compound  symmetry  case  theory  work function φ [eV]
ZrMnSi2  Immm  (101) surface  PBEsol  3.40
Cu2MnAl Heusler alloy (331) surface  Fm-3m  -  r²SCAN  4.28
Ti6ON (11-23) surface  P-31c  -  r²SCAN  3.47
HfZr4O (010) surface  C2/c  -  r²SCAN  3.70